Q: What does GGA-PBE give for a sheet of WS2?
A: The IP is 5.65 eV.

Q: What does DFT-LDA give for the point defect Si_{In} in hexagonal indium mononitride (1 in 18)?
A: The ΔE_sub is -2.31 eV.

Task: estimate the GGA-PBE result for a (110) slab of B2 TaW (6.9 Å film).
Answer: electron work function 4.76 eV

Task: estimate the GGA-PBEsol result for a (110) slab of FeCoB (space group Fmmm, #69) (3.5 Å film).
Answer: mean nearest-neighbour (NN) spacing 1.958 Å, separation of the film's two opposite outermost atomic planes 2.447 Å and shortest interatomic distance d_min 1.829 Å

Q: What does r2SCAN meta-GGA give for a (0001) slab of hcp palladium (6.8 Å film) (remark: doubtful: it includes the strain energy of another functional's geometry)?
A: The surface energy σ is 1.40 J m⁻².
Experimentally, Pd (fcc, Fm-3m) has a mean surface energy of 2.1 J/m².

Task: estimate the GGA-PBE result for a (110) slab of zinc-blende indium monobismuthide (11.9 Å film).
Answer: electron affinity 3.99 eV

Task: estimate the PBE+D3(BJ) result for Ta3MoS8 (space group Cm, #8).
Answer: density of electronic states g(E) within roughly 0.4 eV on either side of the Fermi level 0.502 states/eV per atom

Task: estimate the GGA-PBEsol result for the point defect Ge_{As} in RbKAs2F12 (space group P-1, #2) (1 in 4).
Answer: total magnetic moment per cell 1 Bohr magnetons and maximum spin magnetic moment on a single atom 0.141 Bohr magnetons